Computed values

Within DD-PBE0 on HSE06 geometries, the (Mg_B + Be_B) complex in boron nitride (BN) in F-43m (charge -1, spin 1/2, about Cs symmetry, nucleus: N with 4 B at 1.54 to 1.57 Å, 2.31 Å from the atom with the most spin, mean of 2 alike) is found to have a ¹⁴N isotropic hyperfine coupling constant of 6.58 MHz, a nitrogen-14 anisotropic hyperfine parameter (A∥ − a)/2 of 3.70 MHz, a ¹⁴N quadrupole coupling constant e²qQ/h of 0.40 MHz and a site spin magnetisation (Voronoi-cell integration) of 0.057 electrons.

The (Ti_Al + Li_Al) complex in wurtzite aluminium nitride in P6_3mc (charge 0, spin 1/2, about Cs symmetry, nucleus: N with 3 Al at 1.82 to 1.84 Å and 1 Li at 1.94 Å, 3.33 Å from the atom with the most spin, mean of 2 alike) was studied in DD-PBE0 on HSE06 geometries, where its ¹⁴N isotropic hyperfine coupling constant equals 3.13 MHz, its nitrogen-14 anisotropic hyperfine parameter (A∥ − a)/2 equals 1.98 MHz and its site spin magnetisation (Voronoi-cell integration) equals 0.036 electrons.

The (Va_N + Mn_Ga) complex in hexagonal gallium mononitride (charge -1, spin 2, about C1 symmetry, nucleus: N with 4 Ga at 1.92 to 1.96 Å, 3.64 Å from the atom with the most spin) was studied in DD-PBE0 on HSE06 geometries (remark: may be spin-contaminated), where its ¹⁴N isotropic hyperfine coupling constant equals -3.93 MHz, its nitrogen-14 anisotropic hyperfine parameter (A∥ − a)/2 equals -0.19 MHz, its ¹⁴N quadrupole coupling constant e²qQ/h equals -0.21 MHz and its site spin magnetisation (Voronoi-cell integration) equals -0.023 electrons.

Within PBEsol on HSE06 geometries, the (N_O + B_Si) complex in sinoite (disilicon dinitride oxide) (charge 0, spin 1, about C1 symmetry, nucleus: N with 1 B at 1.55 Å and 2 Si at 1.72 to 1.73 Å, 2.53 Å from the atom with the most spin) is found to have a ¹⁴N isotropic hyperfine coupling constant of 1.68 MHz, a nitrogen-14 anisotropic hyperfine parameter (A∥ − a)/2 of 2.43 MHz, a ¹⁴N quadrupole coupling constant e²qQ/h of -1.73 MHz and a site spin magnetisation (Voronoi-cell integration) of 0.091 electrons.